Simulation summary

[DFT-PBEsol] Ti₄Nb₃Al₉ in P4/mmm, tetragonal, Mn atom occupying a Ti lattice site (Mn_Ti) (site 2 of 3), sublattice concentration 1/8: substitution energy = 0.58 eV
[DFT-PBE] GeSb in Fm3̄m, cubic, (001) surface plane, film 14.3 angstroms in thickness: average DOS within approximately ±0.2 eV of the Fermi level = 0.455 states/eV per atom
[DFT (LDA)] AgTcO₄ in I4₁/a, tetragonal, (001) surface plane, film 8.3 angstroms in thickness: VBM depth below vacuum = 7.10 eV
[PBE+D3(BJ)] LaYO₂I₂ in Imma, orthorhombic, freestanding sheet, 2 layers thick: electron affinity (EA) = 2.80 eV
[RPBE] zircon-type ScPO₄, (110) surface plane, film 4.7 angstroms in thickness: electron affinity (EA) = 3.49 eV
[DFT-PBEsol] ZrPtSi in F4̄3m, cubic, (110) surface plane, film 10.7 angstroms in thickness: electron affinity (EA) = 3.80 eV
[PBE+D3(BJ)] TaTe₂ in P6₃/mmc, hexagonal, freestanding sheet, 1 monolayer: E_f = -0.17 eV atom⁻¹
[optB88-vdW] ReMoP₂I₂ in Pmc2₁, orthorhombic: volume per atom = 23.8 Å³ per atom